At the PBE level, Li2SrGe [Pmmn] shows a net magnetic moment of 0.0 μB/atom.
According to r²SCAN+rVV10, SiTe$_2$Th$_2$ [#166] has a net magnetic moment of 0.0 μB/atom.
According to r²SCAN, NaMgBi [Cmc21] has a net magnetic moment of 0.0 μB/atom.
At the PBE level, Hf$_4$TiZr [#187] shows a net magnetic moment of 0.0 μB/atom.